Computed values

## alpha-ferrous sulphate
hybrid DFT (HSE06) results
magnetic moment per atom: 0.00 μ_B/atom